Computed values

r²SCAN run on TiSi4C5 (I-4) finished: bulk modulus K = 212 GPa
LDA run on ordered Mg0.25Cd0.5Zn0.25Se (Cm) finished: hole conductivity effective mass (directional harmonic mean) = 0.242 m₀, Cd3ZnSe4–Mg3ZnSe4 mixing energy (Cm endmembers as reference) = 3.810 meV atom⁻¹